Calculated properties

[MN15] Mg₃SnSTe₂Se (Cm) (remark: doubtful: it includes the strain energy of another functional's geometry): energy of mixing from Mg3SnSSe3 and Mg3SnSTe3 in the Cm structure = 17.35 meV/atom